Computed values

CoCuRuW [Pmmm] was studied in HSE06, where its calculated VBM–CBM gap equals 0.00 eV. Within HSE06, Sc2MnAgC [P4/mmm] (+1.5% uniaxial strain along [001]) is found to have a calculated VBM–CBM gap of 0.00 eV. Within GW (G₀W₀@r2SCAN), BCu2InSe3Te [P1] is found to have a calculated VBM–CBM gap of 1.17 eV. As2BaNa4 [R-3m] was studied in GW (G₀W₀@PBEsol), where its calculated VBM–CBM gap equals 1.21 eV. BrIORb4 [I4mm] was studied in SCAN+rVV10, where its calculated VBM–CBM gap equals 0.97 eV. CsLaSe2 [P-3m1] was studied in LDA, where its calculated VBM–CBM gap equals 2.10 eV. GaN5Sc4 [I4/m] (lattice fixed to that of Sc4InN5) was studied in HISS+SOC, where its calculated VBM–CBM gap equals 2.23 eV. Within HSE06, F6PdTl2 [Fm-3m] (uniaxial strain ∥ [110]: -0.75%) is found to have a calculated VBM–CBM gap of 3.05 eV. Within r²SCAN, Cu2GeS2Se [Imm2] (biaxially strained by +1% in the (001) plane, cell otherwise fixed) is found to have a calculated VBM–CBM gap of 0.00 eV. GeHfO4 [Cmmm] was studied in mBJ, where its calculated VBM–CBM gap equals 3.51 eV. Within HSE06, CoMgMnNi [F-43m] is found to have a calculated VBM–CBM gap of 0.00 eV. TiCoAl [I4mm] was studied in HISS, where its calculated VBM–CBM gap equals 0.00 eV.